HSE06 predicts that Al at the In position (site 3 of 4) in monoclinic In$_4$Ga$_3$As$_7$ (Cm) (on 1 of 12 sublattice sites) has a calculated largest energy gap near the Fermi level of 0.697 eV and a calculated energy gap between occupied and unoccupied states of 0.697 eV.